First-principles data

Calculations on the recoil ejection of SiF2 from the surface of initially clean Si(100)-p(2×2) (asymmetric dimers) with 10.2 F/nm² added (SiF<sub>2</sub> with 2 Si-Si bonds to the surface given 5.413 eV of translational energy straight out along the normal, its Si starting 1.49 Å under the highest atom, single run in a 1.18 nm² cell at 0 K) with r2SCAN molecular dynamics yield a greatest force pulling the SiF2 back of 3.34 eV/Å, a rise of the SiF2 at the greatest force of 0.95 Å, an angle of its flight from the normal (as the SiF2 comes clear) of 14 degrees, a kinetic energy of its lateral motion (as the SiF2 comes clear) of 0.03 eV, a kinetic energy of its rotation and vibration (as the SiF2 comes clear) of 0.09 eV and a kinetic energy of the slab (as the SiF2 comes clear) of 1.07 eV.